Task: estimate the DFT (LDA) result for Cs2Mg2Br2ClI3 in Pm (remark: doubtful: it includes the strain energy of another functional's geometry).
Answer: alloy formation enthalpy from the Pm parent compounds Cs₂Mg₂Br₃I₃ and Cs₂Mg₂Cl₃I₃ 2.244 meV/atom